| formula | symmetry | system | method | remark | result | experiment |
|---|---|---|---|---|---|---|
| face-centered cubic Ir | - | - | r2SCAN | - | plasma energy ħω_p 10.8 eV; root mean square electron velocity on the Fermi surface 0.86 ×10⁶ m/s; total density of states at E_F (spin up + spin down) 0.86 per eV per atom; electron-phonon interaction constant λ_el-ph 0.43; transport EPC parameter 0.49; phonon energy at which the cumulative transport electron-phonon coupling reaches half its total 18 meV | electron–phonon coupling constant 0.34 (by McMillan's formula, from Tc and Debye temperature with mu* = 0.13) |
| SrCaMgAsP | Cmc21 | at 300 K | r²SCAN+rVV10 | - | cutoff frequency for 50% of the phonon heat transport in 100 nm grains 64 cm⁻¹; cutoff frequency for 90% of the phonon heat transport in 100 nm grains 174 cm⁻¹ | - |
| Sn4P3 | R-3m, no. 166 | - | r2SCAN | - | S11 + S12 at 0 K 7.34 1/TPa; elastic compliance S13 at 0 K -2.35 1/TPa; elastic compliance S33 at 0 K 13.9 1/TPa | - |
| Al2TiBr8 | Pnnm | at 300 K | r²SCAN+U+rVV10 | - | κ-weighted median phonon group velocity for transport along the most conductive direction 1.2 km/s; median phonon lifetime (heat-carrying modes, κ_max direction) 5.0 ps | - |
| Ru3La2Ge5 | Ibam, no. 72 | - | r²SCAN + SOC | The undoped crystal's own electrons and holes change the coefficient by 10 μV/K or more up to 10²¹ per cm³ at 300 K, up to 10²¹ at 600 K and up to 10²¹ at 900 K, and the second set's often at heavier doping and lower temperature too. Those values hang on the overlap, and on giving electrons and holes the same relaxation time. HSE06 gives these bands no gap | intrinsic carrier concentration n_i at T = 300 K 2.3e+20 cm^-3; intrinsic carrier concentration n_i at T = 600 K 4.5e+20 cm^-3; intrinsic carrier concentration n_i at T = 900 K 8e+20 cm^-3 | - |
| CdGaPS | R3m | at 600 K | r2SCAN | - | a-axis lattice thermal conductivity of a single 100 nm grain 5.2 W/(m·K); lattice contribution to the thermal conductivity along b within one grain of size 100 nm 5.2 W/(m·K); intragrain lattice thermal conductivity along c for a grain size of 100 nm 3.2 W/(m·K) | - |
| C6H4N10S2Zn | C2/c, no. 15 | mobile holes (h⁺) | HSE06 + SOC | The holes are so heavy that they may hop rather than move in bands, which the calculation assumes | Seebeck coefficient at 300 K and a carrier concentration of 1e+18 cm⁻³ 737 uV/K; Seebeck coefficient at 300 K and a carrier concentration of 1e+19 cm⁻³ 539 uV/K; Seebeck coefficient at 300 K and a carrier concentration of 1e+20 cm⁻³ 341 uV/K; Seebeck coefficient at 300 K and a carrier concentration of 1e+21 cm⁻³ 151 uV/K | - |
| brucite MgO2H2 | P-3m1, no. 164 | conduction electrons | r²SCAN + SOC | - | largest ratio of power factor to scattering time at 300 K 2.8 ×10¹⁰ W/(m K² s); largest ratio of power factor to scattering time at 600 K 7.8 ×10¹⁰ W/(m K² s); largest ratio of power factor to scattering time at 900 K 14 ×10¹⁰ W/(m K² s) | - |